Computed values

| crystal | case | theory | remark | result |
|---|---|---|---|---|
| vapor-phase SiH2 insertion into a bond of MoO2I2 producing MoO2(SiH2I)I | - | PBE0-D3(BJ)//ωB97X-D3(BJ) | the same calculation in ωB97M-V missed its lab check on transition metals' reaction enthalpies; a species has a lower, rearranged form; the bond is only partly broken in the product | reaction enthalpy at 298 K -207.7 kJ/mol |
| the gas-phase reaction RuO4 + SiF(OH)(OSiH3)2 → RuO3(OSiF(OSiH3)2)(OH) | second reactant: a molecular model of a silanol beside a fluoride; surface modeled: silica | PW6B95-D3(BJ)//ωB97X-D3(BJ) | not checked against measurements; a species has a lower, rearranged form | reaction enthalpy at 298 K 96.6 kJ/mol |
| the gas-phase reaction Mg(EtCp)2 + HF → Mg(EtCp)F + EtCpH | - | PBE0-D3(BJ) | not checked against measurements | reaction enthalpy at 298 K -21.4 kJ/mol; reaction entropy at 298 K and 1 bar 57 J/(mol K) |
| gas-phase reaction Si(CH3)3(NHSi(CH3)3) + Si(OH)2(OSiH3)2 → Si(CH3)3(OSi(OH)(OSiH3)2) + Si(CH3)3(NH2) | second reactant: a molecular model of a geminal silanol; surface modeled: silica | r2SCAN-D4//ωB97X-D3(BJ) | not checked against measurements | reaction enthalpy at 298 K -61.3 kJ/mol |
| gas-phase reaction RhF5 → RhF4 + F | - | optB88-vdW//PBE0-D3(BJ) | not checked against measurements | reaction enthalpy at 298 K 211.8 kJ/mol |
| homogeneous gas-phase silylation step HfF4 + Si2H6 → Hf(SiH3)F3 + SiH3F | - | ωB97M-V//ωB97X-D3(BJ) | not checked against measurements | reaction enthalpy at 298 K 91.0 kJ/mol; Gibbs energy of reaction at 100 °C and 1 bar 84.5 kJ/mol; Gibbs energy of reaction at 200 °C and 1 bar 83.4 kJ/mol; Gibbs energy of reaction at 300 °C and 1 bar 82.5 kJ/mol; Gibbs energy of reaction at 400 °C and 1 bar 81.7 kJ/mol |
| the gas-phase reaction Al(CH2CHCH2)(CH3)2 → AlH(CH3)2 + CH2CCH2 | - | optB88-vdW//PBE0-D3(BJ) | the same calculation in ωB97M-V missed its lab check | reaction enthalpy at 298 K 159.1 kJ/mol |
| gas-phase reaction Zr(NHMe)4 → ZrH(NHMe)3 + HN=CH2 | - | ωB97M-V//PBE0-D3(BJ) | not checked against measurements | reaction enthalpy at 298 K 198.6 kJ/mol; Gibbs energy of reaction at 298 K and 1 bar 154 kJ/mol; Gibbs energy of reaction at 500 K and 1 bar 123 kJ/mol; Gibbs energy of reaction at 700 K and 1 bar 92 kJ/mol |
| gas-phase reaction Mo(OiPr)5 → Mo(OH)(OiPr)4 + propene | - | r2SCAN-D4//PBE0-D3(BJ) | not checked against measurements | reaction enthalpy at 298 K 72.0 kJ/mol |
| gas-phase reaction Hf(CH3)2Cp2 → Hf(cyclo[CCHCHCHCH])(CH3)Cp + CH4 | - | ωB97M(2)//PBE0-D3(BJ) | not checked against measurements | reaction enthalpy at 298 K 222.1 kJ/mol |
| gas-phase reaction RhCl3 + H2 → RhHCl2 + HCl | - | PBE0-D3(BJ) | not checked against measurements; a ground state's spin is unsure | reaction enthalpy at 298 K -32.7 kJ/mol; reaction entropy at 298 K and 1 bar 34 J/(mol K) |
| gas-phase reaction Al(CH2CHCH2)Cl2 → AlCl2 + CH2CHCH2 | - | ωB97M-V//PBE0-D3(BJ) | not checked against measurements | reaction enthalpy at 298 K 287.2 kJ/mol |